Simulation summary

DFT-r2SCAN gives Ti$_{4}$Pb$_{2}$O$_{9}$F$_{2}$ [C2/m] (evaluated at temperature T = 300 K) an intragrain lattice thermal conductivity along a for a grain size of 100 nm of 1.5 W/mK, a lattice thermal conductivity along the b axis within a single 100 nm grain of 2.7 W/mK and a c-axis lattice thermal conductivity of a single 100 nm grain of 1.6 W/mK.
r2SCAN+rVV10 predicts that Al$_{4}$MnZnSe$_{8}$ [P$\bar{4}$] (evaluated at temperature T = 600 K) has an intragrain lattice thermal conductivity along a for a grain size of 100 nm of 2.0 W/mK, a lattice thermal conductivity along the b axis within a single 100 nm grain of 2.0 W/mK and a c-axis lattice thermal conductivity of a single 100 nm grain of 2.2 W/mK.
DFT-r2SCAN predicts that CrSiAsO [Pmc2$_{1}$] (evaluated at temperature T = 300 K) has an intragrain lattice thermal conductivity along a for a grain size of 100 nm of 2.0 W/mK, a lattice thermal conductivity along the b axis within a single 100 nm grain of 1.6 W/mK and a c-axis lattice thermal conductivity of a single 100 nm grain of 2.0 W/mK.
r2SCAN+rVV10 predicts that MoV$_{3}$S$_{8}$ [Cm] (evaluated at temperature T = 300 K) (remark: metallic, and in good metals electrons carry most of the heat; the lattice part leaves out scattering by electrons, so may be too high) has an intragrain lattice thermal conductivity along a for a grain size of 100 nm of 0.86 W/mK, a lattice thermal conductivity along the b axis within a single 100 nm grain of 30 W/mK and a c-axis lattice thermal conductivity of a single 100 nm grain of 24 W/mK.
DFT-r2SCAN gives ZrCaS$_{3}$ [Pnma] (evaluated at temperature T = 300 K) an intragrain lattice thermal conductivity along a for a grain size of 100 nm of 1.9 W/mK, a lattice thermal conductivity along the b axis within a single 100 nm grain of 3.0 W/mK and a c-axis lattice thermal conductivity of a single 100 nm grain of 1.2 W/mK.
DFT-r2SCAN gives AgSb$_{5}$O$_{13}$ [Cmcm] (evaluated at temperature T = 600 K) an intragrain lattice thermal conductivity along a for a grain size of 100 nm of 2.3 W/mK, a lattice thermal conductivity along the b axis within a single 100 nm grain of 1.8 W/mK and a c-axis lattice thermal conductivity of a single 100 nm grain of 1.3 W/mK.
DFT-r2SCAN gives V$_{3}$KO$_{8}$ [P2$_{1}$/m] (evaluated at temperature T = 300 K) an intragrain lattice thermal conductivity along a for a grain size of 100 nm of 2.0 W/mK, a lattice thermal conductivity along the b axis within a single 100 nm grain of 1.6 W/mK and a c-axis lattice thermal conductivity of a single 100 nm grain of 0.73 W/mK.
DFT-r2SCAN predicts that TiHf$_{3}$Ba$_{4}$O$_{12}$ [Amm2] (evaluated at temperature T = 600 K) has an intragrain lattice thermal conductivity along a for a grain size of 100 nm of 2.2 W/mK, a lattice thermal conductivity along the b axis within a single 100 nm grain of 3.0 W/mK and a c-axis lattice thermal conductivity of a single 100 nm grain of 2.9 W/mK.